At the r2SCAN+rVV10 level, a Hf atom (in C14H20HfO; bonded to O, H and 7 C, and to Mo of the surface) of reacted Hf(MeCp)2Me(OMe) (rearranged) on pristine Mo(110) (coverage 0.65 per nm²) (remark: other products may be lower) shows a r(Hf-O) of 1.92 Å, a r(Hf-H) of 2.21 Å, a shortest Hf–C bond length of 2.29 Å, a longest Hf–C bond length of 2.84 Å, an adsorbate–surface Hf–Mo bond length of 2.91 Å and a height along the surface normal, measured from the adsorbate-free slab's topmost heavy atom of 2.7 Å.